Calculated properties

Q: What does r2SCAN, for the best-conducting or the mean polarisation give for ThBi2Te [Cmcm]?
A: The lowest plasmon energy for the most conductive or the average polarisation is 15.60 eV.